Computed values

* Cu (Fm-3m), substitutional Mn, sublattice concentration 1/27: DFT (LDA) density of states within about 0.4 eV of the Fermi level 0.333 states/eV per atom, spin polarisation near the Fermi level -19.27 %, net spin moment of the cell 3.466 μB, largest spin moment on one atom 3.278 μB
* ordered Sn0.125Ge0.875 (Pmm2), As substituting for Sn, sublattice concentration 1/4: DFT-PBEsol (remark: doubtful) density of states within about 0.4 eV of the Fermi level 0.131 states/eV per atom